DFT results

OPb2S, atomically thin sheet / HSE06 / computed Eg: 2.01 eV
δ-gallium selenide in P63mc, atomically thin sheet, 2 layers / HSE06@PBE / ionisation energy: 5.87 eV; vs lab value: GaSe (phase not stated): ionisation energy = 5.4 eV
tantalum tin sulfide (Ta3SnS6) in P63/mcm, neutral Ta antisite on the Sn site, 40-atom cell, from the pure elements / PET-OMat-S (machine-learned potential) / formation enthalpy: -0.32 eV
HfTa2C3 in I4/mmm, Zr substituting for Hf, 20% Zr / PBEsol / density of electronic states g(E) within roughly 0.4 eV on either side of the Fermi level: 0.291 states/eV per atom
TeO2 (tellurium dioxide) in P43212, (100) surface, 9.6 Å film / HSE06 / electron affinity (EA): 2.62 eV
strontium cobalt arsenide (SrCo2As2) in I4/mmm, Pt on the Co site, 1 in 10 / PBE / substitution energy: -0.08 eV
KBa3Ru2O9 in P63/mmc, neutral O vacancy (6-fold site), 30-atom cell, from the pure elements / PBE / formation enthalpy: 2.49 eV
Pd-Ni compound Pd2Ni3, (100)-oriented slab, about 7 Å thick ({211} on the underlying cubic axes), with In for the outermost Pd / PBEsol / average nearest-neighbor distance: 2.515 Å / distance between the outermost atomic planes: 6.881 Å / distance from a substituted site to the nearest host atom in the film: 2.668 Å
W-Ag compound W3Ag in Pm-3m, (111) surface, 9.2 Å film / PBEsol / density of electronic states g(E) within roughly 0.2 eV on either side of the Fermi level: 0.936 states/eV per atom
ordered Ga0.6Al0.4Sb in R3m, (11-20) surface, 4.4 Å film / PBE / average nearest-neighbor distance: 2.645 Å / film thickness t from the outermost nuclear positions: 2.806 Å / smallest interatomic separation: 2.642 Å
Al2Ga4NP5 in C2, Ge on the Ga site (next to 1 N and 3 P), 8.33% Ge / r2SCAN / computed largest energy gap near the Fermi level: 0.759 eV / computed electronic gap between occupied and empty levels: 0.000 eV
K-Bi-Pb compound KBiPb in Imma / r2SCAN / volumetric mass density: 7.014 g/cm3 / average nearest-neighbor distance: 3.503 Å / unit-cell parameter a: 6.515 Å / b lattice parameter: 6.891 Å / lattice parameter c: 9.602 Å / average bond length from Bi to its 6 closest atoms: 3.398 Å
ordered Hf0.25Zr0.25Ti0.5O2 in I-4m2, neutral Hf antisite on the Ti site (site 2 of 2), 36-atom cell / PBEsol / average outward breathing displacement of the defect's nearest neighbours: 0.100 Å / largest atomic shift in the host crystal: 0.108 Å
Sc2AlN3 in P21/m, neutral O interstitial, 24-atom cell, from the pure elements / MACE-MPA-0 (machine-learned potential) / formation enthalpy: -1.41 eV
ordered Hf0.5Zr0.5Si0.5Ge0.5O4 in I-4, vanadium on the Zr site, 1 in 4 / PBE / net magnetic moment of the simulation cell (spin only): 1 Bohr magnetons / max. atomic spin moment ms: 0.901 Bohr magnetons
ordered Mg0.375Zn0.125Cd0.5S in Pm / LDA / volume: 22.5 Å³/atom
CdGeN2 (cadmium germanium nitride) in P3m1, (11-20) surface, 6.6 Å film / PET-OMAD-S (machine-learned potential) / E_surf: 0.70 J/m^2
TiNbO4 in Cmmm, (100) surface, 9.9 Å film / PBE / density of electronic states g(E) within roughly 0.2 eV on either side of the Fermi level: 0.408 states/eV per atom
beta-iron monoboride, (001) surface, 9.9 Å film / rev-vdW-DF2 / density of electronic states g(E) within roughly 0.2 eV on either side of the Fermi level: 0.705 states/eV per atom / electron spin polarization in an energy window around EF: -52.25 % / max. atomic spin moment ms: 1.988 Bohr magnetons
tantalum zirconium platinum selenide (Ta2ZrPtSe8) in C2 / PBE+D3(BJ) (remark: doubtful: the cell and its end members may not have kept one structure) / enthalpy of mixing ΔH_mix from the C2/c end members TaPtSe4 and TaZrSe4: 38.27 meV atom⁻¹
TiPtSiGe in Pmn21, (100) surface, 7.3 Å film / PET-OMAD-S (machine-learned potential) / E_surf: 1.60 J/m^2
ordered In0.125Ga0.625Al0.25P in I-4 / SevenNet-l3i5 (machine-learned potential) / bulk elastic modulus: 72 GPa
gamma-indium monoselenide, atomically thin sheet, 3 layers / LDA (VWN) / computed Eg (direct): 0.690 eV; vs lab value: bulk InSe (rhombohedral, R3m): smallest direct gap = 1.35 eV
palladium platinum germanide (Pd3PtGe4) in Pm / WC / computed Eg: 0.00 eV